DFT results

With r2SCAN, we obtain for As₂Mg₂O₅ [P1̄, No. 2] a m_h* (9° from c) of 2.1 m0, a hole mass along an axis tilted 21° from [11̄0] of 3.9 m0 and a hole mass along an axis tilted 12° from [110] of 9.9 m0. Calculations on FrCl4F [C2/m] with r2SCAN+rVV10 yield a hole mass along an axis tilted 10° from [101] of 1.7 m0, a m_h* (∥ b) of 17 m0 and a hole mass along an axis tilted 9° from [101̄] of 23 m0. With r2SCAN, we obtain for MgS₂Zn [Cm, No. 8] a m_h* (∥ b) of 0.95 m0, a hole effective mass at 15 degrees from the direction perpendicular to the bc plane of 1.1 m0 and a m_h* (15° from c) of 1.7 m0. With r2SCAN, we obtain for IrLi₂O₆Pb [R3, No. 146] an in-plane (ab) hole effective mass of 3.8 m0 and a c-axis hole effective mass of 2.0 m0. With r2SCAN+rVV10, we obtain for Cs₂Pb₂Te₆U [C2/m, No. 12] a m_h* (∥ b) of 0.79 m0, a m_h* (4° from a) of 1.1 m0 and a m_h at 4° to the (001) plane normal of 9.1 m0. With r2SCAN, we obtain for orthorhombic Nd₂O₅Ti a m_h* (∥ b) of 1.8 m0 and a c-axis hole effective mass of 1.9 m0. With r2SCAN+rVV10, we obtain for C₁₅H₁₅BrN₂O₃ [P1̄, No. 2] a m_h at 14° to the (001) plane normal of 7.5 m0 and a hole effective mass m_h* at 6° from [010] of 16 m0. Calculations on K₂SnSrTe₄ [I4̄2m, No. 121] with r2SCAN+rVV10 yield an in-plane (ab) hole effective mass of 0.69 m0 and a c-axis hole effective mass of 4.6 m0. Calculations on CaMgO₂ [Pnma, No. 62] with r2SCAN yield an effective hole mass parallel to a of 0.49 m0, a m_h* (∥ b) of 8.4 m0 and a c-axis hole effective mass of 40 m0. Calculations on TlSrInCl6 [P-31c] with r2SCAN+rVV10 yield an in-plane (ab) hole effective mass of 1.6 m0 and a c-axis hole effective mass of 0.95 m0. With r2SCAN+U, we obtain for LaO₂₀Ti₁₁ [P1̄, No. 2] a hole mass along an axis tilted 7° from [101] of 14 m0 and an effective hole mass at 18 degrees from the direction perpendicular to the a–c plane of 22 m0. Calculations on Li4RhHfO6 [C2] with r2SCAN yield a m_h* (∥ b) of 3.1 m0, a hole effective mass at 9 degrees from the direction perpendicular to the bc plane of 4.4 m0 and a m_h* (9° from c) of 8.8 m0. With r2SCAN, we obtain for Ca₄GeP₄ [P4₂/nmc, No. 137] an in-plane (ab) hole effective mass of 0.76 m0 and a c-axis hole effective mass of 2.8 m0. With r2SCAN+rVV10, we obtain for AuKS [Cmcm, No. 63] a c-axis hole effective mass of 0.57 m0, an effective hole mass parallel to a of 1.5 m0 and a m_h* (∥ b) of 2.9 m0. Calculations on C₁₂H₁₇NO₄ [C2/c, No. 15] with r2SCAN+rVV10 yield a m_h at 3° to the (001) plane normal of 12 m0 and a m_h* (∥ b) of 40 m0. Calculations on C4H6N4O [P21/c] with r2SCAN+rVV10 yield a m_h at 5° to the (001) plane normal of 2.3 m0, a m_h* (5° from a) of 3.9 m0 and a m_h* (∥ b) of 22 m0. With r2SCAN, we obtain for β-NaFeO2-type MgN₂Sn a c-axis hole effective mass of 0.50 m0, an effective hole mass parallel to a of 2.9 m0 and a m_h* (∥ b) of 3.0 m0. Calculations on Rb2KVCl6 [C2/m] with r2SCAN+U+rVV10 yield a m_h* (∥ b) of 6.0 m0, a m_h at 9° to the (001) plane normal of 9.3 m0 and a m_h* (9° from a) of 26 m0. Calculations on BiCs₃O₉Pa₂ [P3̄m1, No. 164] with r2SCAN yield an in-plane (ab) hole effective mass of 1.9 m0 and a c-axis hole effective mass of 1.2 m0. With r2SCAN+U+rVV10, we obtain for TlMnCl3 [Pnma] a m_h* (∥ b) of 2.2 m0, an effective hole mass parallel to a of 15 m0 and a c-axis hole effective mass of 16 m0. Calculations on Ge3SiTe4 [Pmn21] with r2SCAN+rVV10 yield an effective hole mass parallel to a of 0.042 m0, a m_h* (∥ b) of 0.052 m0 and a c-axis hole effective mass of 0.81 m0. With r2SCAN+U, we obtain for CuNi2Ti3(PO4)6 [P1] a m_h* along [11̄1] of 41 m0. Calculations on Al5Sb3Se3 [Pmm2] with r2SCAN+rVV10 yield an effective hole mass parallel to a of 0.12 m0 and a c-axis hole effective mass of 0.61 m0. With r2SCAN, we obtain for BaZnAlF7 [P21/c] a hole mass along an axis tilted 24° from [101] of 21 m0 and a m_h* (∥ b) of 28 m0. Calculations on La2YIn3Te6 [C2/m] with r2SCAN+rVV10 yield a hole effective mass m_h* normal to the (001) plane of 0.17 m0, an effective hole mass parallel to a of 0.23 m0 and a m_h* (∥ b) of 0.23 m0. Calculations on C₂H₈NBr [P2₁/m, No. 11] with r2SCAN+rVV10 yield a m_h* (5° from a) of 2.0 m0, a m_h* (∥ b) of 9.0 m0 and a m_h at 5° to the (001) plane normal of 20 m0. With r2SCAN, we obtain for N₂S₃Tm₄ [C2/m, No. 12] a m_h at 9° to the (001) plane normal of 0.32 m0, a m_h* (∥ b) of 1.2 m0 and a m_h* (9° from a) of 3.6 m0. Calculations on F₆KLiRu [P312, No. 149] with r2SCAN yield an in-plane (ab) hole effective mass of 39 m0. Calculations on CsY(NH2)4 [C2/c] with r2SCAN yield a m_h* (∥ b) of 3.3 m0, a m_h at 10° to the (001) plane normal of 3.7 m0 and a m_h* (10° from a) of 6.1 m0. With r2SCAN+U+rVV10, we obtain for F₈Hg₂Ni [C2/m, No. 12] a m_h* (9° from c) of 0.97 m0 and a hole effective mass at 9 degrees from the direction perpendicular to the bc plane of 3.4 m0. With r2SCAN+U, we obtain for F₁₁Mn₆O [C2, No. 5] a hole mass along an axis tilted 4° from [101] of 3.5 m0, a m_h* (∥ b) of 6.6 m0 and a hole mass along an axis tilted 17° from [101̄] of 10 m0. With r2SCAN, we obtain for Fr3(B12H12)Cl [R-3m] an in-plane (ab) hole effective mass of 2.5 m0 and a c-axis hole effective mass of 2.9 m0.